Simulation summary

Formula; System; Method; Remark; Gallium-71 quadrupolar coupling C_Q [MHz]
a-InGaZnO4 (cooling rate 270 K/ps); Ga atom (bonded to 4 O at 1.79 to 1.87 Å), non-defective cell, melt-quench realization 4; r2SCAN with semicore states; "such values missed their lab check; a learned potential made the glass"; -18.8